DFT results

orthorhombic Y$_4$SnAsS$_2$ [Imma] was studied in DFT (r2SCAN), where its Fermi-level DOS projected onto Y 4d orbitals (per eV per Y atom) equals 0.43, its Fermi-level DOS projected onto Sn 5s orbitals (per eV per Sn atom) equals 0.002, its Fermi-level DOS projected onto Sn 5p orbitals (per eV per Sn atom) equals 0.28, its Fermi-level DOS projected onto As 4s orbitals (per eV per As atom) equals 0.002, its Fermi-level DOS projected onto As 4p orbitals (per eV per As atom) equals 0.074 and its Fermi-level DOS projected onto S 3p orbitals (per eV per S atom) equals 0.061. tetragonal Mg$_4$Pd [I4$_1$/a] was studied in DFT (r2SCAN), where its Fermi-level DOS projected onto Pd 4d orbitals (per eV per Pd atom) equals 0.073.